Within r2SCAN, Y4ScAs5 [I4/m] is found to have a compression modulus of 83 GPa.